r²SCAN+rVV10 predicts that a surface W atom (bonded to 10 W, and to N of the adsorbate; 0.1 Å above the adsorbate-free surface's top heavy atom; one of 3 alike) beside intact adsorbed benzotriazole on bare (110)-oriented tungsten surface (adsorbed at an areal density of 0.88/nm²) has a shortest bond length W-W of 2.67 Å, a longest bond length W-W of 3.18 Å and a bond length W-N (to the adsorbate) of 2.20 Å.